Calculated properties

crystal; system; theory; remark; log10 θ_mol,eq (fractional, non-reactive) at 250 °C
clean TiN(100) surface; "(1,3-cyclohexadiene)(p-cymene)ruthenium adsorbed on a full inhibitor layer of aniline (bound by aniline → C6H6N* + ½ H2; 4.5 per nm²), surface cell area 1.78 nm², p = 10 Pa"; transition-state theory on r2SCAN+rVV10; "not checked against measurements; with estimated vibrations"; -9.9
amorphous Al2O3 with 7.2 OH per nm², carrying the product of O-H* + MoOF4 → O-MoOF3* + HF; H2 adsorbed, 1.11 nm² cell, gas at 10 Pa; transition-state theory on rev-vdW-DF2//r2SCAN+rVV10; "not checked against measurements; one patch of a glass that a learned potential made; the slab has a lower form"; -8.1
clean copper (111) surface; "tricarbonyl(trimethylenemethane)ruthenium adsorbed on a full inhibitor layer of butyl(dimethylamino)dimethylsilane (bound by SiMe2(nBu)(NMe2) → SiC8H20N* + ½ H2; 1.3 per nm²), less one molecule per cell,, surface cell area 1.48 nm², p = 10 Pa"; transition-state theory on rev-vdW-DF2//r2SCAN+rVV10; "not checked against measurements; with estimated vibrations"; -8.3
wurtzite CoO(0001) with 5.7 bridging OH per nm² (a model of native cobalt oxide); "tetrakis(dimethylamido)hafnium adsorbed on a full inhibitor layer of 3-hexyne (bound by hexyne + H* → C6H11*; 2.8 per nm²), surface cell area 1.40 nm², p = 10 Pa"; transition-state theory on r2SCAN+rVV10; "not checked against measurements; with estimated vibrations"; -10.2
amorphous HfO2 slab with a coverage of 6.7 OH nm⁻², holding the O-Ru(PhEt)(Et-chd·H)* complex from addition of Ru(PhEt)(Et-chd) to O-H*; H2 adsorbed, surface cell area 1.19 nm², p = 10 Pa; transition-state theory on rev-vdW-DF2//r2SCAN+rVV10; "not checked against measurements; one patch of a glass that a learned potential made; the precursor's own reaction is doubtful"; -7.6
clean ruthenium (0001) surface; "bis(ethylcyclopentadienyl)ruthenium adsorbed on a full inhibitor layer of (diethylamino)trimethylsilane (bound by SiMe3(NEt2) → SiC7H18N* + ½ H2; 1.9 per nm²), surface cell area 1.57 nm², p = 10 Pa"; transition-state theory on optB88-vdW//r2SCAN+rVV10; "not checked against measurements; with estimated vibrations"; -7.4
amorphous SiO2 with 4.1 OH/nm²; "Co(CO)3(NO) adsorbed on a full inhibitor layer of (dimethylamino)trimethylsilane (bound by SiMe3(NMe2) + H* → SiC3H9* + C2H7N; 2.8 per nm²), surface cell area 1.45 nm², p = 10 Pa"; transition-state theory on HSE06-D3(BJ)//r2SCAN+rVV10; "not checked against measurements; its electronic state is in doubt; one patch of a glass that a learned potential made; the slab has a lower form; with estimated vibrations"; -9.0
clean tungsten (110) surface; "(cyclopentadienyl)tris(dimethylamido)hafnium adsorbed on a full inhibitor layer of ethanethiol (bound by EtSH → C2H5S* + ½ H2; 6.1 per nm²), surface cell area 1.48 nm², p = 10 Pa"; transition-state theory on rev-vdW-DF2//r2SCAN+rVV10; "not checked against measurements; with estimated vibrations"; -11.6